DFT results

We ran r2SCAN on orthorhombic HfO2(010) (Pbcn) (thickness t = 11.4 Å) and found that its valence band maximum below the vacuum level is 7.22 eV.
When rhombohedral CsIBr2(11-20) (R-3m) (thickness t = 16.1 Å) is calculated with vdW-DF3-opt1, the valence band maximum below the vacuum level is 5.86 eV.
We ran PBEsol on monoclinic ordered Cs0.6Rb0.4I(100) (C2/m) (thickness t = 22.9 Å) and found that its valence band maximum below the vacuum level is 4.82 eV.
We ran HSE12s on trigonal Cs2KI3(11-20) (P-3m1) (thickness t = 5.2 Å) and found that its valence band maximum below the vacuum level is 6.11 eV.
When monoclinic BaAuBiSe3(001) (P21/m) (thickness t = 9.1 Å) is calculated with TASK, the valence band maximum below the vacuum level is 5.16 eV.
When monoclinic VAlO3(001) (P21/m) (thickness t = 14.0 Å) is calculated with r2SCAN (remark: not the ground state), the valence band maximum below the vacuum level is 5.91 eV.
We ran r2SCAN on tetragonal ordered Ge0.5Si0.5O2(001) (P-421m) (thickness t = 5.6 Å) and found that its valence band maximum below the vacuum level is 8.38 eV.
We ran r2SCAN on orthorhombic NiMoO4(110) (Cmcm) (thickness t = 4.7 Å) and found that its valence band maximum below the vacuum level is 7.17 eV.
When tetragonal MgBeSn2As4(100) (I-4) (thickness t = 5.8 Å) is calculated with PBEsol, the valence band maximum below the vacuum level is 4.76 eV.
When chalcopyrite AgInSe2(110) (I-42d) (thickness t = 8.6 Å) is calculated with WC, the valence band maximum below the vacuum level is 5.68 eV.
When scheelite-type LiBiF4(101) (thickness t = 4.8 Å) is calculated with HSE06, the valence band maximum below the vacuum level is 8.17 eV.
We ran LDA on tetragonal Hf2TiO6(001) (P42/mnm) (thickness t = 9.4 Å) and found that its valence band maximum below the vacuum level is 5.52 eV.
When a two-dimensional crystal of monoclinic BiTe2 (C2/m) (1 monolayer) is calculated with rVV10, the valence band maximum below the vacuum level is 4.99 eV.
When rhombohedral ordered Mg0.2Hg0.6Zn0.2Te(11-20) (R3m) (thickness t = 6.8 Å) is calculated with r2SCAN, the valence band maximum below the vacuum level is 5.29 eV.
When monoclinic ordered Ga0.4Al0.6As(010) (Cm) (thickness t = 8.0 Å) is calculated with HSE03, the valence band maximum below the vacuum level is 5.58 eV.
We ran PBEsol on cubic Rb2NaRhF6(110) (Fm-3m) (thickness t = 6.0 Å) and found that its valence band maximum below the vacuum level is 4.78 eV.